First-principles data

Ta₂W₃ (space group P4/mmm)
functional: EAM (force field)
volume: 16.6 Å³ per atom

Pd₃Mg (space group Fmmm)
functional: DFT-PBEsol
volume: 15.0 Å³ per atom